DFT results

the gas-phase reaction SiH₂Cl₂ + HN(CH₃)₂ → SiH₂ClN(CH₃)₂ + HCl was studied in PBE0-D3(BJ)//ωB97X-D3(BJ) (remark: the same calculation in ωB97M-V missed its lab check on activation energies; the saddle lies below the separated products), where its enthalpy barrier at 298 K with respect to the free reactants on the singlet potential energy surface equals -6.2 kJ/mol.
the gas-phase oxidative addition of H₂O to Rh(acac) giving RhH(acac)(OH) (acac: acetylacetonate) was studied in CCSD(T)//ωB97X-D3(BJ) (remark: the same calculation in ωB97M-V missed its lab check on activation energies; a ground state's spin is unsure; its basis overbinds saddles with such heavy atoms, so the barrier is probably too low), where its enthalpy barrier at 298 K with respect to the free reactants on the singlet potential energy surface equals -26.2 kJ/mol.
the gas-phase reaction Ga(NHMe)3 → GaH(NHMe)2 + HN=CH2 was studied in ωB97M-V//PBE0-D3(BJ) (remark: not checked against measurements), where its ΔH‡ (298 K), one step equals 197.6 kJ/mol, its one-step activation free energy at 298 K and 1 bar equals 204 kJ/mol, its one-step activation free energy at 500 K and 1 bar equals 206 kJ/mol and its one-step activation free energy at 700 K and 1 bar equals 208 kJ/mol.
the gas-phase reaction Ge(NEtMe)4 + H2O → Ge(NEtMe)3(OH) + HNEtMe was studied in PBE0-D3(BJ) (remark: not checked against measurements; the barrier from the reactants' complex may be much higher), where its single-step enthalpy of the transition state relative to separated reactants at 298 K equals 68.6 kJ/mol and its entropy change from separated reactants to the transition state of one step (298 K, 1 bar) equals -152 J/(mol K).
Within CCSD(T)//ωB97X-D3(BJ), the gas-phase abstraction IrCl(CO)3 + H → Ir(CO)3 + HCl (remark: the same calculation in ωB97M-V missed its lab check on activation energies; strong spin-orbit coupling is left out; its basis overbinds saddles with such heavy atoms, so the barrier is probably too low) is found to have an enthalpic barrier at 298 K from infinitely separated reactants along the doublet reaction path of -24.3 kJ/mol.
Within CCSD(T)//ωB97X-D3(BJ), CuCl + H₂O → CuH(OH)Cl (gas phase, oxidative addition) (remark: the same calculation in ωB97M-V missed its lab check on activation energies; its basis overbinds saddles with such heavy atoms, so the barrier is probably too low) is found to have an activation enthalpy at 298 K relative to the separated reactants on the triplet surface of 290.5 kJ/mol.
the gas-phase reaction Ti(nPr)(NMe2)3 → TiH(NMe2)3 + propene was studied in PBE0-D3(BJ) (remark: not checked against measurements), where its ΔH‡ (298 K), one step equals 146.9 kJ/mol and its activation entropy ΔS‡ at T = 298 K and p = 1 bar for a single step equals -7 J/(mol K).
the gas-phase reaction Hf(MeCp)(OtBu)3 → Hf(MeCp)(OH)(OtBu)2 + Me2C=CH2 was studied in PBE0-D3(BJ) (remark: not checked against measurements), where its ΔH‡ (298 K), one step equals 245.9 kJ/mol and its activation entropy ΔS‡ at T = 298 K and p = 1 bar for a single step equals -2 J/(mol K).
the gas-phase reaction SiH2F2 → SiHF + HF was studied in rev-vdW-DF2//PBE0-D3(BJ) (remark: the same calculation in ωB97M-V missed its lab check on main-group barriers), where its enthalpy of activation at 298 K for a single step equals 331.4 kJ/mol.
the gas-phase reaction NbCl5 + HF → NbFCl4 + HCl was studied in PBE0-D3(BJ) (remark: not checked against measurements; the barrier from the reactants' complex may be much higher), where its single-step enthalpy of the transition state relative to separated reactants at 298 K equals 2.9 kJ/mol and its entropy change from separated reactants to the transition state of one step (298 K, 1 bar) equals -137 J/(mol K).
the gas-phase silylation Ni(CH2CHCH2)2 + SiH4 → Ni(CH2CHCH2)(SiH3) + CH3CHCH2 was studied in r²SCAN-D4//ωB97X-D3(BJ) (remark: not checked against measurements; the saddle lies below the separated products), where its enthalpy barrier at 298 K with respect to the free reactants on the singlet potential energy surface equals 34.3 kJ/mol.
Within ωB97M(2)//PBE0-D3(BJ), the gas-phase reaction TiCp(OMe)3 + H2O → TiCp(OH)(OMe)2 + MeOH (remark: not checked against measurements; the barrier from the reactants' complex may be much higher) is found to have a single-step enthalpy of the transition state relative to separated reactants at 298 K of 25.9 kJ/mol.
Within ωB97M(2)//PBE0-D3(BJ), the gas-phase reaction GaH2(OH) → GaH + H2O (remark: not checked against measurements) is found to have a ΔH‡ (298 K), one step of 249.3 kJ/mol.
Within CCSD(T)//ωB97X-D3(BJ), the addition channel of the gas-phase RuO₄ + NH₃ reaction leading to RuO₂(NH₂O)(OH) (remark: not checked against measurements; a large T1 diagnostic; part of the path wasn't followed, so the barrier may be higher; its basis overbinds saddles with such heavy atoms, so the barrier is probably too low) is found to have an enthalpy barrier at 298 K with respect to the free reactants on the singlet potential energy surface of 97.2 kJ/mol.
the gas-phase reaction InCl2(NHEt) → InHCl2 + HN=CHMe was studied in CCSD(T)//PBE0-D3(BJ) (remark: not checked against measurements), where its ΔH‡ (298 K), one step equals 149.5 kJ/mol.
Within PBE0-D3(BJ), the gas-phase reaction Zr(NMe2)3(NEtMe) → ZrH(NMe2)3 + MeN=CHMe (remark: not checked against measurements; the saddle lies below the separated products) is found to have a ΔH‡ (298 K), one step of 163.5 kJ/mol and an activation entropy ΔS‡ at T = 298 K and p = 1 bar for a single step of -14 J/(mol K).
Within ωB97M(2)//PBE0-D3(BJ), the gas-phase reaction Sn(OiPr)4 + HF → SnF(OiPr)3 + iPrOH (remark: not checked against measurements; the saddle lies below the separated products; the reactants first form a complex; the barrier from the reactants' complex may be much higher) is found to have a single-step enthalpy of the transition state relative to separated reactants at 298 K of -28.7 kJ/mol.
Within PBE0-D3(BJ), the gas-phase reaction Mo(NtBu)2(NMe2)2 + NH3 → Mo(NtBu)2(NH2)(NMe2) + HNMe2 (remark: not checked against measurements; the barrier from the reactants' complex may be much higher) is found to have a single-step enthalpy of the transition state relative to separated reactants at 298 K of 40.3 kJ/mol and an entropy change from separated reactants to the transition state of one step (298 K, 1 bar) of -162 J/(mol K).
Within r²SCAN-D4//PBE0-D3(BJ), the gas-phase reaction SiMe3(OMe) → SiHMe3 + HCHO (remark: not checked against measurements) is found to have a ΔH‡ (298 K), one step of 296.1 kJ/mol.
Within ωB97M(2)//PBE0-D3(BJ), the gas-phase reaction Ti(OEt)4 → Ti(OH)(OEt)3 + C2H4 (remark: not checked against measurements) is found to have a ΔH‡ (298 K), one step of 259.5 kJ/mol.
the gas-phase reaction AlMe2Cl + HF → AlMe2F + HCl was studied in PBE0-D3(BJ) (remark: not checked against measurements; the saddle lies below the separated products; the reactants first form a complex; the barrier from the reactants' complex may be much higher), where its single-step enthalpy of the transition state relative to separated reactants at 298 K equals -42.2 kJ/mol and its entropy change from separated reactants to the transition state of one step (298 K, 1 bar) equals -148 J/(mol K).
the gas-phase reaction Al(CH3CH(CH2)CH3)2(acac) → Al(CH3CH(CH2)CH3)(acac)(CH3) + CH3CHCH2 (acac: acetylacetonate) was studied in CCSD(T)//PBE0-D3(BJ) (remark: the same calculation in ωB97M-V missed its lab check on main-group barriers), where its enthalpy of activation at 298 K for a single step equals 248.1 kJ/mol.
the gas-phase oxidative addition Ir(MeCp) + NH3 → IrH(MeCp)(NH2) was studied in PBE0-D3(BJ)//ωB97X-D3(BJ) (remark: the same calculation in ωB97M-V missed its lab check on activation energies; strong spin-orbit coupling is left out), where its activation enthalpy at 298 K relative to the separated reactants on the triplet surface equals -78.6 kJ/mol.
the gas-phase reaction AlH(CH3)2 → AlH(CH2) + CH4 was studied in PBE0-D3(BJ) (remark: the same calculation in ωB97M-V missed its lab check on main-group barriers), where its enthalpy of activation at 298 K for a single step equals 309.0 kJ/mol and its one-step entropy of activation (298 K, 1 bar) equals -12 J/(mol K).